V2W [#227], manganese atom occupying a vanadium lattice site, substituted fraction x = 1/16 | DFT-r2SCAN | substitution energy 0.36 eV
CaLa2N4Th [#139], lutetium atom occupying a thorium lattice site, substituted fraction x = 1/4 | DFT-r2SCAN | substitution energy 1.54 eV
AgNCO [P21/m], P substituting for O, 1 in 8 | rVV10 (remark: doubtful: it relaxed to a cell whose proportions differ from the given one's by over 8%) | substitution energy 1.54 eV
RhCo2Ag [P3m1], Ni substituting for Co (next to 9 Co and 3 Rh), 1 in 18 | DFT-r2SCAN (remark: doubtful: the cells may differ in a second way, such as a distortion that only some of them made, so their differences needn't come from the stated change) | substitution energy 0.00 eV